DFT results

When a Ga atom (bonded to 5 O; 3.55 Å from the defect) at an O vacancy holding two H (charge +2; as one H on metal and a hydroxyl; the missing O was bonded to 2 In and 1 Ga; nearest metals Ga at 1.8 Å, In at 2.4 Å, Zn at 2.9 Å, In at 3.0 Å and In at 3.7 Å) in amorphous InGaZnO4 (cooled at 270 K/ps) is calculated with LAK on r²SCAN geometries (remark: such values missed their lab check; a learned potential made the glass), the quadrupole coupling C_Q of ⁷¹Ga is 7.2 MHz.